Calculated properties

zinc fluorotitanate (No. 148) by r2SCAN0 => enthalpy of formation -3.42 eV/atom
KInO2 (potassium indium oxide) (No. 166) by r2SCAN+rVV10 => net magnetic moment μ 0.00 μB/atom
Hg3GeO2F6 (P-3m1), (10-11) surface by HSE06, as a correction to r2SCAN+rVV10 => HSE06 ionization potential of the most stable surface 8.90 eV, electron affinity χ calculated with HSE06 5.39 eV
Mg2TeSe (R3m), interstitial Mn by r2SCAN+rVV10 (remark: may include the filling of a band) => binding energy E_b of one inserted Mn atom -3.17 eV
LaPr3 intermetallic (No. 139) by r²SCAN => bulk modulus B 28 GPa
ReGa2 intermetallic (No. 180), spin polarization neglected by r²SCAN => computed band gap 0.00 eV
Rb2Zn3F8 (rubidium zinc fluoride) (No. 166), (0001) face by r2SCAN+rVV10 => valence band maximum below the vacuum level 4.52 eV
CdIn2GeN4 (No. 121) by r²SCAN => atomic volume 14.3 Å³ per atom
Ag2HgGeSeS3 (Cm) by r²SCAN => shear modulus 15 GPa, E-modulus 42 GPa
CaLa2Ni6 intermetallic (No. 164) by r²SCAN => ρ 7.81 g/cc, formation energy ΔE_cp relative to the most competing phases 20 meV atom⁻¹, E_coh 4.43 eV/atom, DOS at the Fermi level 0.68 per eV per atom
CsCaP (cesium calcium phosphide) (No. 129) by the study of doping limits (r2SCAN, against HSE06's band edges) => n-type doping limit below the conduction band minimum -0.02 eV, E_F − E_V at the p-type doping limit -0.05 eV
Cu3MgV4O14 (copper magnesium vanadium oxide) (No. 1) by r2SCAN+U (remark: the magnetic order is undecided) => net magnetic moment μ 0.05 μB/atom
disilver selenide (No. 62) by r2SCAN+rVV10 => enthalpy of formation -0.11 eV/atom [experiment: Ag2Se (α (naumannite), P212121): formation enthalpy = -42.73 kJ/mol (solid-state EMF cell)]
moganite (silicon(IV) oxide), vanadium incorporated on the Si sublattice by the study of a defect (r2SCAN, against HSE06's band edges) => defect formation energy for a midgap Fermi level, minimized over the allowed atomic chemical potentials 1.20 eV
Mg2Cd2Te3Se (30-1) (No. 8) by r2SCAN+rVV10 => γ_surf 0.44 J/m²
LaNiZn intermetallic (No. 189) by r2SCAN+rVV10 => bulk modulus B 77 GPa
Pd17In4Se4 (I4/m), (110) surface by r²SCAN => γ_surf 0.75 J/m²
SrCu2O2 (I41/amd) by r2SCAN+U => elongation of the equilibrium crystal habit 1.14, flatness of the crystal's equilibrium form 1, surface area fraction of the dominant form on the equilibrium crystal shape 60 %, weighted surface energy of the Wulff shape 0.80 J/m², energy of formation of a 5 nm nanocrystal -1.509 eV/atom, equilibrium crystal shape (ECS) sphericity Ψ 0.882
CrB-type tantalum monoboride (010) by r²SCAN => adsorption energy of intact CH4 (r²SCAN) -0.11 eV
Zr4Co7Ge6 (zirconium cobalt germanide) (No. 229), (111) face by r²SCAN => adsorption energy of intact H2 (r²SCAN) -0.56 eV
MgCd4Te5 (magnesium cadmium telluride) (No. 119), (101) face by r2SCAN+rVV10 => γ_surf 0.45 J/m²
Pr3Al4Si6 (praseodymium aluminum silicide) (No. 164) by r²SCAN (remark: 4f moments left out) => net magnetic moment μ 0.00 μB/atom
Sc16InGe7Se32 (100) (No. 215) by r²SCAN => E_vac − E_F 4.46 eV
CoAl7Ru8O32 (cobalt aluminum ruthenium oxide) (No. 2) by r²SCAN => atomic volume 9.8 Å³ per atom
AlZr4N3 (aluminum zirconium nitride) (No. 194), spin polarization neglected by r²SCAN => enthalpy of formation -1.59 eV/atom
Sr2MgTeO6 (C2/m) by derived from HSE06, and from the study of doping limits (r2SCAN, against HSE06's band edges) => width of the Fermi-level window between the doping limits 3.24 eV
NiRh8 (I4/mmm) by r²SCAN => computed band gap 0.00 eV
alpha-arsenic monosulfide by r2SCAN's harmonic phonons => zero-point correction to E_g from r2SCAN phonons, excluding lattice expansion -103 meV, vibrational correction to E_g at 300 K and fixed lattice constants from r2SCAN lattice dynamics -254 meV
KV4O10 (potassium vanadium oxide) (No. 63) by r²SCAN => shear modulus 33 GPa, E-modulus 84 GPa
Sc2O2S (P63/mmc), (0001) surface by r²SCAN => γ_surf 0.98 J/m²
Li2SrSe2 (lithium strontium selenide) (No. 164) by r2SCAN+rVV10 => atomic volume 22.9 Å³ per atom
Cs2HfO3 (Cmc21) by DD-r2SCANH with spin-orbit coupling => DD-r²SCANH direct–fundamental gap difference E_g,dir − E_g 0.10 eV